{"compound": "Ca2TeF2", "space_group": "I4/mmm", "system": "Na substituting for Ca, 1 in 10", "method": "WC", "substitution energy [eV]": 2.18}
{"compound": "Ag2ClF2", "space_group": "Fddd", "system": "Te_Cl defect, site fraction 1/6", "method": "hybrid DFT (HSE06)", "remark": "doubtful: the cells may differ in a second way, such as a distortion that only some of them made, so their differences needn't come from the stated change", "substitution energy [eV]": 0.40}
{"compound": "Mn2Co4AlGe", "space_group": "R-3m", "system": "Fe_Mn defect, site fraction 1/8", "method": "DFT-PBEsol", "substitution energy [eV]": 0.06}
{"compound": "Si6C5Ge", "space_group": "Pm", "system": "N_C defect (site 3 of 5), site fraction 1/10", "method": "DFT-PBEsol", "substitution energy [eV]": -0.34}
{"compound": "Fe4Co2SnSi", "space_group": "P-4m2", "system": "Cu_Fe defect (13-fold site), site fraction 1/16", "method": "DFT-PBEsol", "substitution energy [eV]": 0.56}
{"compound": "langasite-type Ba3Ga3Si2NbO14", "system": "Ge_Si defect, site fraction 1/4", "method": "PET-OMat-S+D3(BJ) (machine-learned potential)", "substitution energy [eV]": 3.51}
{"compound": "Cu2SiSSe2", "space_group": "Cmc21", "system": "In substituting for Si, 1 in 6", "method": "optB86b-vdW", "remark": "doubtful: it includes the strain energy of another functional's geometry", "substitution energy [eV]": 0.03}
{"compound": "Na2CdSnS4", "space_group": "I-4", "system": "Ca_Na defect (site 2 of 2), site fraction 1/8", "method": "DFT-PBEsol", "substitution energy [eV]": -0.70}
{"compound": "Zr2Ti2GeSi", "space_group": "P4mm", "system": "In_Si defect, site fraction 1/4", "method": "PET-MAD-S 1.6 (machine-learned potential)", "substitution energy [eV]": 1.84}
{"compound": "Au4InSb", "space_group": "P2/c", "system": "Cd_Au defect (site 1 of 2), site fraction 1/16", "method": "hybrid DFT (HSE06)", "remark": "doubtful: it includes the strain energy of another functional's geometry", "substitution energy [eV]": -0.16}
{"compound": "CuAu-ordered copper indium sulfide", "system": "Ga_In defect, site fraction 1/8", "method": "r2SCAN+rVV10", "substitution energy [eV]": -0.24}
{"compound": "MgCoCrS4", "space_group": "Imma", "system": "Al_Cr defect, site fraction 1/4", "method": "DFT-PBEsol", "substitution energy [eV]": -1.18}
{"compound": "Ti3Nb3Ge4", "space_group": "C2", "system": "Sn_Ge defect (site 2 of 3), site fraction 1/12", "method": "DFT-PBEsol", "substitution energy [eV]": 1.48}
{"compound": "orthorhombic cobalt diselenide", "space_group": "Pnnm", "system": "Mg_Co defect, site fraction 1/8", "method": "DFT (r2SCAN)", "substitution energy [eV]": -1.06}
{"compound": "Cd3Zn3S2Se4", "space_group": "Cm", "system": "Hg_Zn defect (site 2 of 3), site fraction 1/9", "method": "hybrid DFT (HSE06)", "substitution energy [eV]": 1.21}
{"compound": "La2RhBi4", "space_group": "P-4m2", "system": "Si_Bi defect (site 2 of 3), site fraction 1/16", "method": "hybrid DFT (HSE06)", "substitution energy [eV]": 1.49}
{"compound": "EuFe2Si2", "space_group": "I4/mmm", "system": "La_Eu defect, site fraction 1/5", "method": "DFT-PBEsol", "substitution energy [eV]": -0.26}
{"compound": "Hf3Zr9O4", "space_group": "R32", "system": "F substituting for O (next to 3 Hf and 3 Zr), 1 in 8", "method": "r2SCAN+D3(BJ)", "substitution energy [eV]": 2.11}
{"compound": "HfPd6Ag", "space_group": "P4/mmm", "system": "Au_Ag defect, site fraction 1/4", "method": "vdW-DF2", "remark": "doubtful: it includes the strain energy of another functional's geometry", "substitution energy [eV]": -0.12}
{"compound": "ZrTiSi2O8", "space_group": "Cm", "system": "Ta_Ti defect, site fraction 1/4", "method": "hybrid DFT (HSE06)", "remark": "doubtful: it includes the strain energy of another functional's geometry", "substitution energy [eV]": 1.37}
{"compound": "Hf2ZrSnSe8", "space_group": "P3m1", "system": "In substituting for Sn, 1 in 4", "method": "HSE06+D3(BJ)", "remark": "doubtful: it includes the strain energy of another functional's geometry", "substitution energy [eV]": 0.61}
{"compound": "Cs3RbCu2P2", "space_group": "Pm", "system": "Si_P defect (10-fold site), site fraction 1/8", "method": "DFT (LDA)", "remark": "doubtful: it includes the strain energy of another functional's geometry", "substitution energy [eV]": 2.09}
{"compound": "Hf3Zr4N7", "space_group": "R3", "system": "O_N defect (site 2 of 3), site fraction 1/14", "method": "hybrid DFT (HSE06)", "remark": "doubtful: it includes the strain energy of another functional's geometry", "substitution energy [eV]": -1.21}
{"compound": "Y3Cu3Sb4", "space_group": "I-43d", "system": "S_Sb defect, site fraction 1/16", "method": "DFT-PBEsol", "remark": "doubtful", "substitution energy [eV]": -0.07}
{"compound": "Sr3Al2Ge4", "space_group": "C2/m", "system": "Tl_Al defect, site fraction 1/6", "method": "DFT (r2SCAN)", "substitution energy [eV]": 0.99}
{"compound": "WC-type niobium nitride", "system": "Ge_Nb defect, site fraction 1/18", "method": "rev-vdW-DF2", "remark": "doubtful: it includes the strain energy of another functional's geometry", "substitution energy [eV]": 4.62}
{"compound": "CaZrTi2O7", "space_group": "C2", "system": "F_O defect (site 3 of 4), site fraction 1/21", "method": "SevenNet-0+D3(BJ) (machine-learned potential)", "substitution energy [eV]": 0.26}
{"compound": "A15 Ti3Ir", "space_group": "Pm-3n", "system": "Zn substituting for Ir, 1 in 8", "method": "r2SCAN+SOC", "substitution energy [eV]": 1.89}
{"compound": "Sr4SiGe3", "space_group": "Pmm2", "system": "Al substituting for Ge (site 1 of 3), 1 in 12", "method": "SG4", "remark": "doubtful: it includes the strain energy of another functional's geometry", "substitution energy [eV]": 0.84}
{"compound": "Ir8In", "space_group": "I4/mmm", "system": "Co substituting for Ir (next to 2 In and 10 Ir), 1 in 24", "method": "r2SCAN+rVV10", "remark": "doubtful: it includes the strain energy of another functional's geometry", "substitution energy [eV]": -0.11}
{"compound": "Cs2BaCd2Se4", "space_group": "C2/m", "system": "Sb_Se defect (3-fold site), site fraction 1/12", "method": "DFT-PBEsol", "substitution energy [eV]": 2.29}
{"compound": "post-perovskite calcium iridate", "system": "Cl_O defect (4-fold site), site fraction 1/18", "method": "mBEEF", "remark": "doubtful: it includes the strain energy of another functional's geometry", "substitution energy [eV]": 2.95}